First-principles data

Q: What does r²SCAN+rVV10 with HSE06 band edges give for Pm-3m HfRu(110) on Fd-3m Ge(110) (remark: this method failed a lab check: a barrier's change between two metals on one substrate)?
A: The ΦBn is 0.52 eV and the ΦBp is 0.15 eV.